| compound | system | functional | remark | result |
|---|---|---|---|---|
| Co growth on Co(0001) by thermal ALD, half-cycle A: Co(CH2CHCH2)(CO)3, half-cycle B: (CH3)3CNH2 | doses: 10 Pa for 2 s then 100 Pa for 10 s, with 5 s purges | a mean-field microkinetic model on rev-vdW-DF2 (worse than guessing on published processes) | this model missed its lab check; may miss an oxide, with no Hubbard U; the model has no sink for the precursor's carbon, so any that stays limits growth; saturation is unsure, as dense layers rebuild the surface; no growth of Co, with solid C favoured; that may be false, as this functional puts deposition too far uphill | net Co growth per cycle at 100 °C 0.00 atoms/nm²; net Co growth per cycle at 200 °C 0.00 atoms/nm²; net Co growth per cycle at 300 °C 0.00 atoms/nm²; net Co growth per cycle at 400 °C 0.00 atoms/nm² |
| CoSi2-on-CoSi2(110) thermal ALD (Co/Si-terminated surface) with Co(iPr-dad)2 in the first half-cycle and Si3H8 in the second | doses: 10 Pa for 2 s then 100 Pa for 10 s, with 5 s purges, iPr-dad: 1,4-diisopropyl-1,4-diazabutadiene | a mean-field microkinetic model on optB88-vdW//rev-vdW-DF2 (worse than guessing on published processes) | this model missed its lab check; the model has no sink for the precursor's carbon, so any that stays limits growth; no growth of CoSi2, with solid Si3N4 favoured; that may be false, as this functional puts deposition too far uphill | net Co growth per cycle at 100 °C 0.00 atoms/nm²; net Si growth per cycle at 100 °C 0.00 atoms/nm² |
| thermal ALD of CoSi on Co/Si-terminated CoSi(100) from CoCp2, then SiH3CH3 | doses: 10 Pa for 2 s then 100 Pa for 10 s, with 5 s purges | a mean-field microkinetic model on RPBE//rev-vdW-DF2 (worse than guessing on published processes) | this model missed its lab check; growth from the precursor alone may be false; the model has no sink for the precursor's carbon, so any that stays limits growth; no growth of CoSi, with solid C favoured; that may be false, as this functional puts deposition too far uphill | net Co growth per cycle at 100 °C 0.00 atoms/nm²; net Si growth per cycle at 100 °C 0.00 atoms/nm²; net Co growth per cycle at 200 °C 0.00 atoms/nm²; net Si growth per cycle at 200 °C 0.00 atoms/nm²; net Co growth per cycle at 300 °C 0.0078 atoms/nm²; net Si growth per cycle at 300 °C 0.016 atoms/nm² |